{"formula": "amorphous In-Ga-Zn oxide (In:Ga:Zn = 1:1:4)", "case": "O atom (bonded to 1 In, 1 Ga and 2 Zn; to 1 In, 1 Ga and 1 Zn without the defect; 2.76 Å from the defect) at interstitial H (charge -1; as H on metal; nearest metals Zn at 1.7 Å, In at 2.0 Å, Zn at 2.4 Å, Zn at 3.1 Å and Ga at 3.3 Å)", "xc": "r²SCAN", "remark": "such values missed their lab check; a learned potential made the glass; usually not the lowest form at this charge", "quadrupole coupling C_Q of ¹⁷O [MHz]": 4.17, "field-gradient asymmetry η": 0.75}
{"formula": "NH2NH(ads) → NHNH(ads) + H(ads) on the Ni(111) surface", "xc": "RPBE//rev-vdW-DF2", "remark": "not checked against measurements", "reaction energy (each species adsorbed separately) [eV]": 0.26}
{"formula": "a-In–Ga–Zn–O with cation ratio In:Ga:Zn = 2:1:1", "case": "In atom (neighbours O at 2.11, 2.13, 2.15, 2.21 and 2.30 Å; nearest metal Ga at 3.04 Å; 2.28 Å from the defect) at an O vacancy (charge +1; the missing O was bonded to 2 In and 2 Zn; nearest metals In at 2.1 Å, Zn at 2.2 Å, In at 2.3 Å, Zn at 2.5 Å and Zn at 3.5 Å)", "xc": "HSE06 on r²SCAN geometries", "remark": "not checked against measurements; a learned potential made the glass; it may ionize in a larger cell; this method's Ga and In couplings were 30 to 70% too small in two measured radicals; the isotropic part lacks core polarization; this form is never the stable one in HSE06", "isotropic ¹¹⁵In hyperfine coupling [MHz]": 831, "principal ¹¹⁵In hyperfine value (smallest in size) [MHz]": 807, "principal ¹¹⁵In hyperfine value (middle in size) [MHz]": 808, "principal ¹¹⁵In hyperfine value (largest in size) [MHz]": 877}
{"formula": "bare Cu(111) versus bare amorphous Al2O3", "case": "initial uptake of tetrakis(ethylmethylamido)hafnium with no inhibitor, precursor partial pressure 10 Pa", "xc": "transition-state theory on optB88-vdW//r²SCAN+rVV10 (no better than guessing on published processes)", "remark": "r2SCAN+rVV10 missed its lab check on sticking probabilities; first steps on ideal surfaces, not a film's selectivity; one patch of a glass that a learned potential made; this approach missed its lab check on selectivity; uptake on Cu(111) may be too high; uptake on bare Al2O3 may be too high", "log10 of the uptake rate on Cu(111) over that on bare Al2O3 (150 °C)": 0.0, "log10 of the uptake rate on Cu(111) over that on bare Al2O3 (250 °C)": 0.0, "log10 of the uptake rate on Cu(111) over that on bare Al2O3 (350 °C)": -0.3}
{"formula": "gaseous PhOMe⁺", "case": "doublet, cation of: anisole", "xc": "ωB97X-D3(BJ)", "Hirshfeld spin population on the O atom": 0.21, "Hirshfeld spin population on the C atom that bears no H": 0.17, "lowest Hirshfeld spin population on one CH group": -0.04, "highest Hirshfeld spin population on one CH group": 0.33}
{"formula": "amorphous indium-zinc oxide (1:3 In:Zn)", "case": "O atom (bonded to 1 In and 3 Zn at 1.93 to 2.10 Å), defect-free, melt-quenched sample 1", "xc": "r²SCAN", "remark": "such values missed their lab check; a learned potential made the glass", "quadrupole coupling C_Q of ¹⁷O [MHz]": -1.82, "field-gradient asymmetry η": 0.83}
{"formula": "SiO2 on the {0001} faces of 4H-SiC (structural model 3)", "case": "added C atom (bonded to 1 O at 1.36 Å, 1 C at 1.45 Å and 1 Si at 1.95 Å; 0.4 Å into the amorphous SiO2 from the interface at the C face (000-1) of 4H-SiC) at interstitial C (charge -1; spin moment 1 μB; 0.4 Å into the amorphous SiO2 from the interface at the C face (000-1) of 4H-SiC) in a stack", "xc": "PBEsol ΔSCF on HSE06 geometries", "remark": "atoms' shifts narrowly missed their lab check; one small model of the interface; a lower structure may be missing; includes this model's interface dipole", "initial-state part of the C 1s shift (relative to the mean line inside the 4H-SiC without the defect) [eV]": 1.21, "final-state (screening) part of the C 1s shift (relative to the mean line inside the 4H-SiC without the defect) [eV]": 0.19}
{"formula": "gaseous HfH3Cl", "case": "name: chlorotrihydridohafnium", "xc": "ωB97M-V//ωB97X-D3(BJ)", "change in the cation's energy on relaxing from the neutral's geometry (the cation is rearranged) [eV]": -2.17, "change in the anion's energy on relaxing from the neutral's geometry [eV]": -0.16}
{"formula": "the gas-phase protolysis SiH3N(CH3)2 + HI → SiH3I + HN(CH3)2", "xc": "ωB97M-V//ωB97X-D3(BJ)", "remark": "this method missed its lab check on activation energies", "transition-state enthalpy at 298 K (relative to the separated reactants, singlet path, step 2 of 2) [kJ/mol]": -19.5}
{"formula": "cubic nickel monoaluminide (NiAl)", "sg": "Pm-3m", "case": "manganese diffusing by the vacancy mechanism, substituting for Al, as a complex with a vacant Al site", "xc": "PBEsol on r²SCAN geometries", "remark": "the same calculation in r2SCAN missed its lab check", "activation energy of diffusion at a fixed vacancy concentration [eV]": 2.30}
{"formula": "Ta on Hf(0001) in pseudomorphic registry", "case": "1 ML coverage", "xc": "r²SCAN+rVV10", "remark": "the slab's magnetism may be an artefact", "work function [eV]": 4.65, "shortest distance from the first layer to substrate Hf [Å]": 2.91, "magnitude of the top layer's Hirshfeld spin moment per atom [μB]": 0.33, "top layer's d-band centre relative to the Fermi level [eV]": 0.89}
{"formula": "single H atom trapped in an O vacancy in low-density amorphous InGaZnO4 (4.75 g cm⁻³)", "case": "mean across sites", "xc": "r²SCAN", "remark": "a learned potential made the glass; not checked against measurements", "reaction energy per H of filling the vacancy from H2 gas (negative if favourable) (charge 0 when empty and +1 when filled, Fermi level at the conduction band minimum) [eV]": -0.25, "reaction energy per H of filling the vacancy from H2 gas (negative if favourable) (charge +2 when empty and +1 when filled, Fermi level at the conduction band minimum) [eV]": -0.78}
{"formula": "zinc-blende GaAs", "sg": "F-43m", "case": "Li migration by the interstitial mechanism, path: the lowest for long-range travel, charge +1", "xc": "GGA-PBEsol", "remark": "a rival form or path lies close; the same calculation in r2SCAN missed its lab check", "migration volume (positive if pressure raises the barrier) [Å³]": 2.3, "slope of the migration barrier with tensile biaxial strain in the (001) plane [meV/%]": -11, "slope of the migration barrier with tensile strain under uniaxial stress along [110] (minimum over orientations) [meV/%]": -14, "slope of the migration barrier with tensile strain under uniaxial stress along [110] (maximum over orientations) [meV/%]": 3}
{"formula": "gas-phase dissociation C6H5Cl → C6H4Cl (SMILES Clc1[c]cccc1) + H", "case": "parent molecule: chlorobenzene", "xc": "PBE0-D3(BJ)//ωB97X-D3(BJ)", "remark": "not checked against measurements", "bond dissociation energy at 0 K [eV]": 4.73}
{"formula": "unsupported (-111) nanosheet comprising 2 cationic layers of m-ZrO2 (P21/c)", "case": "relaxed in-plane lattice parameters, as-cut surface areas, clean surfaces", "xc": "r²SCAN on r²SCAN+rVV10 geometries", "remark": "not checked against measurements", "surface energy (mean of both faces) [J/m²]": 1.1, "energy relative to the bulk monoclinic (P21/c) phase [meV per cation]": 727.8, "magnitude of the difference between its faces' vacuum levels [eV]": 0.00}
{"formula": "clean Cu(111)", "case": "reaction HfCp(NMe2)3 → C11H22HfN3* + H* (by C-H scission; HfCp(NMe2)3 = (cyclopentadienyl)tris(dimethylamido)hafnium) at a full inhibitor layer of pyridine (bound by pyridine → C5H4N* + ½ H2; 4.7 per nm²), 1.48 nm² supercell", "xc": "optB88-vdW//r²SCAN+rVV10", "remark": "not checked against measurements; the inhibitors move aside, over an unknown barrier", "transition-state energy (relative to the separated reactants) [eV]": 1.98, "activation barrier (from the adsorbed state) [eV]": 2.80, "shift of the transition-state energy by the inhibitor (inhibited less uninhibited surface, each at its best site) [eV]": 2.52}
{"formula": "SiBr2 adsorbed on Si-terminated Mo3Si(110)", "xc": "r²SCAN+rVV10//rev-vdW-DF2", "remark": "the same calculation in rev-vdW-DF2 missed its lab check on binding energies; some starts fell apart, so it may be short-lived", "harmonic free energy of adsorption at 10 Pa (200 °C) [eV]": -1.45, "harmonic free energy of adsorption at 10 Pa (300 °C) [eV]": -1.18, "harmonic free energy of adsorption at 10 Pa (400 °C) [eV]": -0.92}
{"formula": "amorphous In-Ga oxide (In:Ga = 3:1)", "case": "O atom (bonded to 1 In and 2 Ga; 2.74 Å from the defect) at an O vacancy holding two H (charge +2; as one H on metal and a hydroxyl; the missing O was bonded to 1 In and 2 Ga; nearest metals In at 1.8 Å, Ga at 1.8 Å, Ga at 2.7 Å, Ga at 2.9 Å and Ga at 3.5 Å)", "xc": "HSE06 on r²SCAN geometries", "remark": "such values missed their lab check; a learned potential made the glass", "quadrupole coupling C_Q of ¹⁷O [MHz]": 5.15}
{"formula": "free-standing α-PbO2-type (Pbcn) TiO2(100) slab with 4 cation layers", "case": "indexing cell: 4.5 × 5.5 × 4.9 Å, adsorbates: none", "xc": "LDA on r²SCAN+rVV10 geometries", "remark": "not checked against measurements; these methods wrongly put other TiO2 phases below rutile", "energy relative to the bulk rutile (P42/mnm) phase [meV per cation]": 601.1, "energy of the crystal that it was cut from relative to the bulk rutile (P42/mnm) phase [meV per cation]": -28.2}
{"formula": "Σ7 (111) twist grain boundary in fcc Rh", "xc": "r²SCAN + Landauer transport", "remark": "this method missed its lab check", "specific resistance [fΩ m²]": 0.261, "mean electron reflection probability [%]": 36.6, "Landauer conductance per area [×10¹⁵ S/m²]": 1.402}
{"formula": "a-Si3N4 with an areal density of 4.3 per nm² for NH2 and 4.3 per nm² for NH", "case": "RuO4 adsorbed on a full inhibitor layer of 2,2,6,6-tetramethyl-3,5-heptanedione (enol) (bound by Hthd + NH2* → C11H19O2* + NH3; 1.7 per nm²), 1.16 nm² supercell", "xc": "rev-vdW-DF2//r²SCAN+rVV10", "remark": "not checked against measurements; its electronic state is in doubt; one patch of a glass that a learned potential made; the slab has a lower form", "molecular adsorption energy (negative if bound) [eV]": -0.50}
{"formula": "SiCl2OCH(CH2N(CH3)2)(CH3) adsorbate on Ni–Si-terminated NiSi(111)", "xc": "rev-vdW-DF2", "Si-Cl bond length within the adsorbate [Å]": 2.11}
{"formula": "hydroxylated (0001) surface of α-Al2O3 with a bridging OH density of 15.3 nm⁻²", "case": "Ta atom (in C8H24N4Ta; bonded to 4 N, and to O of the surface) of the adsorbed product of the step O-H* + Ta(NMe2)5 → O-Ta(NMe2)4* + HNMe2, θ = 0.73 nm⁻²", "xc": "r²SCAN ΔSCF on r²SCAN+rVV10 geometries", "remark": "not checked against measurements; the product may have lower forms; less sure for a transition metal in a compound", "core-level Ta 4f7/2 binding-energy shift (relative to Ta bonded to 5 N in gaseous Ta(NMe2)5) [eV]": -0.45, "initial-state part of the Ta 4f7/2 shift (relative to Ta bonded to 5 N in gaseous Ta(NMe2)5) [eV]": 0.15, "final-state (screening) part of the Ta 4f7/2 shift (relative to Ta bonded to 5 N in gaseous Ta(NMe2)5) [eV]": -0.60}
{"formula": "bare Ru(0001)", "case": "reaction Hf(NMe2)4 → Hf(NMe2)3* + NMe2* (Hf(NMe2)4 = tetrakis(dimethylamido)hafnium) at a full inhibitor layer of benzaldehyde (bound by benzaldehyde → C7H5O* + ½ H2; 2.5 per nm²), 1.57 nm² cell", "xc": "r²SCAN+rVV10", "remark": "not checked against measurements; an unconfirmed saddle; the inhibitors move aside, over an unknown barrier", "transition-state energy (relative to the separated reactants) [eV]": 1.17, "activation barrier (from the adsorbed state) [eV]": 2.11, "shift of the transition-state energy by the inhibitor (inhibited less uninhibited surface, each at its best site) [eV]": 4.37}